Simulation summary

amorphous InGaZnO_x (In/Ga/Zn molar ratio 1/1/4), Zn atom (bonded to 3 O and 1 H; to 4 O without the defect; 1.95 Å from the defect) at an O vacancy holding two H (charge 0; as two H on metals; the missing O was bonded to 1 In and 3 Zn; nearest metals Zn at 1.9 Å, Zn at 2.1 Å, Zn at 2.3 Å, In at 2.6 Å and Zn at 3.1 Å) by r2SCAN meta-GGA (remark: such values missed their lab check; a learned potential made the glass) => nuclear quadrupole coupling constant C_Q of ⁶⁷Zn 37.5 MHz, asymmetry parameter η of the electric field gradient tensor 0.61
amorphous InGaZnO$_{4}$ quenched at 270 K/ps, Zn atom (bonded to 4 O; 2.61 Å from the defect) at interstitial H (charge +1; as a hydroxyl; nearest metals Zn at 2.6 Å, Zn at 2.6 Å, Zn at 2.7 Å, In at 2.9 Å and Ga at 3.1 Å) by HSE06 on r2SCAN geometries (remark: such values missed their lab check; a learned potential made the glass) => nuclear quadrupole coupling constant C_Q of ⁶⁷Zn 35.4 MHz
amorphous oxide of In and Zn in the atomic ratio 1:3, Zn atom (bonded to 4 O at 1.94 to 2.02 Å), quenched structure 1, no defects by r2SCAN meta-GGA (remark: such values missed their lab check; a learned potential made the glass) => nuclear quadrupole coupling constant C_Q of ⁶⁷Zn 15.9 MHz, asymmetry parameter η of the electric field gradient tensor 0.71
amorphous InGaZnO_x (In/Ga/Zn molar ratio 1/3/6), Zn atom (bonded to 3 O; to 4 O without the defect; 2.29 Å from the defect) at an O vacancy holding one H (charge +1; as H on metal; the missing O was bonded to 1 In, 1 Ga and 1 Zn; nearest metals Ga at 2.0 Å, Zn at 2.3 Å, In at 2.7 Å, Zn at 3.3 Å and Zn at 3.5 Å) by r2SCAN meta-GGA (remark: such values missed their lab check; a learned potential made the glass; includes a lasting rearrangement of the glass) => nuclear quadrupole coupling constant C_Q of ⁶⁷Zn 46.1 MHz, asymmetry parameter η of the electric field gradient tensor 0.64
amorphous InGaZnO_x (In/Ga/Zn molar ratio 4/2/3), Zn atom (bonded to 4 O; 2.10 Å from the defect) at an O vacancy (charge +2; the missing O was bonded to 1 In, 1 Ga and 2 Zn; nearest metals Zn at 2.1 Å, In at 2.5 Å, Ga at 2.6 Å, Zn at 2.7 Å and Zn at 3.5 Å) by LAK on r2SCAN geometries (remark: such values missed their lab check; a learned potential made the glass; includes a lasting rearrangement of the glass; the sign means little, as η is near 1) => nuclear quadrupole coupling constant C_Q of ⁶⁷Zn -18.2 MHz
amorphous oxide of In and Zn in the atomic ratio 1:1, Zn atom (neighbours O at 1.96, 1.97 and 1.98 Å; H at 1.76 Å; nearest metal Zn at 2.76 Å; 1.76 Å from the defect) at an O vacancy holding one H (charge +1; as H on metal; the missing O was bonded to 1 In and 3 Zn; nearest metals Zn at 1.7 Å, In at 2.2 Å, Zn at 2.4 Å, Zn at 2.5 Å and In at 3.3 Å) by LAK on r2SCAN geometries (remark: such values missed their lab check; a learned potential made the glass) => nuclear quadrupole coupling constant C_Q of ⁶⁷Zn 10.6 MHz, asymmetry parameter η of the electric field gradient tensor 0.68
amorphous InGaZnO_x (In/Ga/Zn molar ratio 2/1/3), Zn atom (neighbours O at 1.87, 1.89 and 1.90 Å; nearest metal Zn at 3.00 Å; 2.59 Å from the defect) at an O vacancy (charge +2; the missing O was bonded to 2 In, 1 Ga and 1 Zn; nearest metals In at 2.4 Å, In at 2.5 Å, Zn at 2.6 Å, Ga at 2.8 Å and Zn at 2.9 Å) by LAK on r2SCAN geometries (remark: such values missed their lab check; a learned potential made the glass) => nuclear quadrupole coupling constant C_Q of ⁶⁷Zn 56.7 MHz, asymmetry parameter η of the electric field gradient tensor 0.23
amorphous InGaZnO_x (In/Ga/Zn molar ratio 5/1/6), Zn atom (bonded to 4 O; 3.85 Å from the defect) at an O vacancy holding one H (charge +1; as H on metal; the missing O was bonded to 1 In, 1 Ga and 1 Zn; nearest metals Ga at 1.8 Å, In at 2.0 Å, Zn at 2.8 Å, In at 3.4 Å and Zn at 3.7 Å) by r2SCAN meta-GGA (remark: such values missed their lab check; a learned potential made the glass; the sign means little, as η is near 1) => nuclear quadrupole coupling constant C_Q of ⁶⁷Zn 14.2 MHz, asymmetry parameter η of the electric field gradient tensor 0.93
amorphous In-Ga-Zn oxide (In:Ga:Zn = 1:1:2), Zn atom (bonded to 4 O; 2.36 Å from the defect) at interstitial H (charge +1; as a hydroxyl; nearest metals Ga at 2.3 Å, Zn at 2.4 Å, Zn at 2.5 Å, Zn at 2.6 Å and In at 3.1 Å) by r2SCAN meta-GGA (remark: such values missed their lab check; a learned potential made the glass) => nuclear quadrupole coupling constant C_Q of ⁶⁷Zn -16.7 MHz, asymmetry parameter η of the electric field gradient tensor 0.36
amorphous InGaZnO_x (In/Ga/Zn molar ratio 1/3/2), Zn atom (bonded to 4 O; 2.52 Å from the defect) at interstitial H (charge -1; as H on metal; nearest metals Ga at 1.5 Å, Zn at 2.5 Å, In at 2.5 Å, Ga at 3.0 Å and Zn at 3.4 Å) by HSE06 on r2SCAN geometries (remark: such values missed their lab check; a learned potential made the glass; usually not the lowest form at this charge) => nuclear quadrupole coupling constant C_Q of ⁶⁷Zn -9.8 MHz
amorphous oxide of Ga and Zn in the atomic ratio 1:2, Zn atom (bonded to 4 O; 3.14 Å from the defect) at an O vacancy (charge 0; the missing O was bonded to 1 Ga and 3 Zn; nearest metals Zn at 1.5 Å, Ga at 1.7 Å, Zn at 2.0 Å, Zn at 3.1 Å and Zn at 3.2 Å) by r2SCAN meta-GGA (remark: such values missed their lab check; a learned potential made the glass) => nuclear quadrupole coupling constant C_Q of ⁶⁷Zn -27.1 MHz, asymmetry parameter η of the electric field gradient tensor 0.50
amorphous InGaZnO_x (In/Ga/Zn molar ratio 2/2/1), Zn atom (bonded to 5 O; 2.63 Å from the defect) at interstitial H (charge +1; as a hydroxyl; nearest metals Zn at 2.5 Å, Zn at 2.6 Å, Ga at 2.7 Å, In at 2.7 Å and In at 2.9 Å) by LAK on r2SCAN geometries (remark: such values missed their lab check; a learned potential made the glass) => nuclear quadrupole coupling constant C_Q of ⁶⁷Zn 15.9 MHz
amorphous InGaZnO_x (In/Ga/Zn molar ratio 5/1/3), Zn atom (neighbours O at 1.97, 2.04, 2.06 and 2.25 Å; H at 1.66 Å; nearest metal Zn at 2.98 Å; 1.66 Å from the defect) at interstitial H (charge -1; as H on metal; nearest metals Zn at 1.7 Å, Ga at 1.7 Å, Zn at 2.8 Å, Zn at 2.9 Å and Ga at 3.1 Å) by r2SCAN meta-GGA (remark: such values missed their lab check; a learned potential made the glass; usually not the lowest form at this charge; includes a lasting rearrangement of the glass) => nuclear quadrupole coupling constant C_Q of ⁶⁷Zn -13.6 MHz, asymmetry parameter η of the electric field gradient tensor 0.70
amorphous In-Ga-Zn oxide (In:Ga:Zn = 2:1:1), Zn atom (bonded to 4 O; 2.87 Å from the defect) at an O vacancy (charge +2; the missing O was bonded to 3 In and 1 Zn; nearest metals In at 2.2 Å, In at 2.2 Å, In at 2.4 Å, Zn at 2.9 Å and In at 3.6 Å) by LAK on r2SCAN geometries (remark: such values missed their lab check; a learned potential made the glass; includes a lasting rearrangement of the glass) => nuclear quadrupole coupling constant C_Q of ⁶⁷Zn -32.3 MHz
amorphous oxide of Ga and Zn in the atomic ratio 1:5, Zn atom (bonded to 4 O at 1.95 to 2.03 Å), quenched structure 2, no defects by HSE06 on r2SCAN geometries (remark: such values missed their lab check; a learned potential made the glass) => nuclear quadrupole coupling constant C_Q of ⁶⁷Zn -12.4 MHz
amorphous InGaZnO_x (In/Ga/Zn molar ratio 2/1/2), Zn atom (bonded to 5 O at 1.97 to 2.20 Å), quenched structure 1, no defects by r2SCAN with semicore states (remark: such values missed their lab check; a learned potential made the glass; the sign means little, as η is near 1) => nuclear quadrupole coupling constant C_Q of ⁶⁷Zn 23.1 MHz
amorphous In-Zn oxide (In:Zn = 1:2), Zn atom (bonded to 5 O at 1.95 to 2.30 Å), defect-free, quenched sample 2 by r2SCAN with semicore states (remark: such values missed their lab check; a learned potential made the glass) => nuclear quadrupole coupling constant C_Q of ⁶⁷Zn 16.0 MHz